{"formula": "Sn-substituted HfO₂ (monoclinic, P21/c) with a Sn cation fraction of 6.25%", "case": "-2% biaxial strain relative to the polar phase's (111) plane, lowest-energy orientation for this phase, one Hf₃₀Sn₂O₆₄ SQS cell", "xc": "r2SCAN", "remark": "not checked against measurements; the monoclinic phase is strongly distorted", "mean static permittivity (at fixed strain)": 20.1, "static permittivity normal to the film (at fixed strain, with its long axis at about 55° to the film's normal, its twofold axis at about 55° to the film's normal and the normal within its acute angle)": 19.3, "mean optical permittivity": 4.52, "lowest principal static permittivity (at fixed strain)": 14.3, "middle principal static permittivity (at fixed strain)": 19.8, "highest principal static permittivity (at fixed strain)": 26.2}
{"formula": "TiO₂ anatase", "case": "(001) film clamped to the lattice of SrRuO3, space group P41212, the ideal anatase cell's axes a ≤ b, single domain at 0 K and fixed strain", "xc": "PBEsol", "remark": "the same calculation in r2SCAN+rVV10 missed its lab check", "mean static permittivity": 73.6, "static permittivity normal to the film": 68.5, "static permittivity along a": 76.1, "static permittivity along b": 76.1, "static permittivity along c": 68.5}
{"formula": "TiO₂ in the rutile structure", "case": "(110) film at +0.5% biaxial strain, space group Ima2, the ideal rutile cell's axes a ≤ b, single domain at 0 K and fixed strain", "xc": "PBEsol", "remark": "the same calculation in r2SCAN+rVV10 missed its lab check; undoped rutile TiO2 comes out much too soft", "mean static permittivity": 540, "static permittivity normal to the film": 288, "static permittivity along a": 254, "static permittivity along b": 254, "static permittivity along c": 1120}
{"formula": "perovskite (SrTiO₃)_4 containing 1 substitutional Hf at Ti positions", "case": "(111) film at -2% biaxial strain, space group P1, pseudocubic axes a ≤ b ≤ c, single domain at 0 K and fixed strain", "xc": "PBEsol", "remark": "the same calculation in r2SCAN+rVV10 missed its lab check; a very soft mode makes the permittivity uncertain normal to the film; for one orientation of the dopants; the cell is polar, so this may be a frozen ferroelectric's response; omits the quantum motion that keeps real SrTiO3 non-polar", "mean static permittivity": 286, "static permittivity normal to the film": 401, "static permittivity along a": 378, "static permittivity along b": 422, "static permittivity along c": 58.3}